First-principles data

The band of the antisymmetric deformation of CH3 bonded to Si (6 modes per cell) at the reacting site after the step O-H* + SiMe3(NMe2) → O-SiMe3* + HNMe2 on hydroxylated MgO(111), with 13.1 bridging OH per nm² (0.9 nm² cell) was studied in r²SCAN+rVV10 (remark: not checked against measurements; the product may have lower forms), where its per-cell infrared absorption intensity for light polarized normal to the surface equals 6.4 km/mol. Within PBEsol, the band of the antisymmetric C-H stretch of CH3 bonded to N (4 modes per cell) at the reacting site after the step SiMe3(NMe2) → SiMe3* + NMe2* on bare AlN(10-10) (0.9 nm² cell) (remark: not checked against measurements; the product may have lower forms; rough, from few k-points) is found to have an in-plane infrared intensity Ix + Iy per cell of 350 km/mol. The band of the Si-N stretch of NH2 bonded to Si (mixed with the motion of the slab's own bonds; one mode per cell) at the reacting site after the step N-H* + SiMe3(NMe2) → N-SiMe2(NMe2)* + CH4 on β-Si3N4(0001) (NH2: 6.0 nm⁻², NH: 6.0 nm⁻²) (1.5 nm² cell) was studied in rev-vdW-DF2 (remark: not checked against measurements; the product may have lower forms), where its per-cell infrared absorption intensity for light polarized normal to the surface equals 5.1 km/mol. Within rev-vdW-DF2, the band of the wag of SiH2 bonded to Ge and Si (one mode per cell) at the reacting site after the step Si2H6(g) → Si2H5* + H* (at neighbouring atoms of two dimers in one row (bare Si and bare Ge)) on clean Si(001)-2×1 (2.4 nm² cell) (remark: not checked against measurements; the product may have lower forms) is found to have a per-cell infrared absorption intensity for light polarized normal to the surface of 20 km/mol. Within rev-vdW-DF2, the band of the antisymmetric Si-Cl stretch of Cl bonded to Si (mixed with the skeletal bend at Si bonded to three Cl and O; 2 modes per cell) at the reacting site after the step Hf-O-H* + SiCl4 → Hf-O-SiCl3* + HCl (earlier: HfCl4 binds at O-H and loses Cl as HCl, then H2O replaces the grafted group's Cl with OH, releasing HCl (three times)) on α-cristobalite SiO2(101) with 4.9 single silanols per nm² (1.6 nm² cell) (remark: not checked against measurements; the product may have lower forms) is found to have a per-cell infrared absorption intensity for light polarized normal to the surface of 110 km/mol. The band of the bend of SH bonded to Ge (4 modes per cell) on Ge(100)-(2×1), with one SH and one H on each dimer, and every SH on the same side of the row (1.3 nm² cell) was studied in rev-vdW-DF2 (remark: not checked against measurements), where its per-cell infrared absorption intensity for light polarized normal to the surface equals 1.8 km/mol. The band of the Si-H stretch of SiH bonded to three C (one mode per cell) at the reacting site before the step SiH2(g) + H* → SiH3* (at a surface Si atom at a step's edge; with very narrow terraces) on (000-1)-oriented 4H-SiC with bilayer surface steps and an adlayer of H (2.6 nm² cell) was studied in PBEsol (remark: not checked against measurements; rough, from few k-points), where its in-plane infrared intensity Ix + Iy per cell equals 250 km/mol. Within PBEsol, the band of the skeletal bend at S bonded to C and two Hf (mixed with the skeletal bend at Hf bonded to six O and S; skeletal bend at CH2 bonded to C and S; one mode per cell) at the reacting site after the step OH* + EtSH → SEt* + H2O on hydroxylated m-HfO2(-111) surface (OH coverage: 2.3 nm⁻² terminal, 2.3 nm⁻² bridging) (1.3 nm² cell) (remark: not checked against measurements; the product may have lower forms; rough, from few k-points) is found to have an in-plane infrared intensity Ix + Iy per cell of 28 km/mol. Within PBEsol, the band of the bend of OH bonded to two Al (the highest in wavenumber of 4 such; 6 modes per cell) at the reacting site before the step O-H* + O-MoF5* → (O)2MoF4* + HF (earlier: MoF6 binds at O-H and loses F as HF) on hydroxylated α-Al2O3(0001) (15.3 bridging OH/nm²) (1.4 nm² cell) (remark: not checked against measurements) is found to have a per-cell infrared absorption intensity for light polarized normal to the surface of 65 km/mol. Within r²SCAN+rVV10, the band of the antisymmetric deformation of CH3 bonded to Ru and Si (mixed with the antisymmetric deformation of CH3 bonded to Si; the higher in wavenumber of 2 such; 2 modes per cell) at the reacting site before the step Cl* + SiMe3* → SiMe3Cl (earlier: SiMe3Cl dissociates at its bond to Cl) on bare ruthenium (0001) substrate (1.0 nm² cell) (remark: not checked against measurements) is found to have a per-cell infrared absorption intensity for light polarized normal to the surface of 0.2 km/mol. Within PBEsol, the band of the rock of CH3 bonded to Si (mixed with the antisymmetric Si-C stretch of CH3 bonded to Si; the 3rd highest in wavenumber of 3 such; 3 modes per cell) at the reacting site after the step O-H* + SiMe3(NMe2) → O-SiMe3* + HNMe2 on hydroxylated bixbyite-type In2O3(111) (3.4 bridging OH nm⁻²) (1.8 nm² cell) (remark: not checked against measurements; the product may have lower forms; rough, from few k-points) is found to have an in-plane infrared intensity Ix + Iy per cell of 4.8 km/mol. Within rev-vdW-DF2, the band of the wag of NH2 bonded to Ga (mixed with the torsion of NH3 bonded to Ga; the 2nd highest in wavenumber of 3 such; 3 modes per cell) on GaN(0001) with NH2 and NH3 coadsorbed in a 3:1 ratio and occupying all top-layer Ga sites (1.0 nm² cell) (remark: not checked against measurements; the slab has an unscreened polarization field) is found to have a per-cell infrared absorption intensity for light polarized normal to the surface of 6.0 km/mol.